* bare Mo(110) against amorphous Si$_{3}$N$_{4}$ having 4.3 NH$_{2}$ and 4.3 NH sites per nm², initial uptake of MoCl5 after the inhibitor ethanol (100 Pa; a full layer wherever it stays), gas-phase precursor at a pressure of 10 Pa: transition-state theory on rev-vdW-DF2//r2SCAN+rVV10 (no better than guessing on published processes) (remark: this method missed its lab check on sticking probabilities; first steps on ideal surfaces, not a film's selectivity; one patch of a glass that a learned potential made; the slab has a lower form; this approach missed its lab check on selectivity; uptake on Mo(110) is rough; uptake on Si3N4 is rough) log10 of the uptake rate ratio of Mo(110) to Si$_{3}$N$_{4}$ at 250 °C 0.0, log10 of the uptake rate ratio of Mo(110) to Si$_{3}$N$_{4}$ at 400 °C 0.5